Q: What does HSE06 on r²SCAN geometries give for the intrinsic I1 fault on the (0001) plane in BeO (beryllium oxide) (P63mc, #186) (under 2% tensile biaxial strain in the plane, repeated every 50 Å) (remark: not checked against measurements)?
A: The calculated bandgap narrowing is 0.031 eV, the ΔEv relative to the perfect crystal is 0.009 eV, the conduction-band-edge shift with respect to the defect-free crystal, ΔE_CBM is -0.022 eV and the calculated bandgap of the fault-free crystal is 9.124 eV.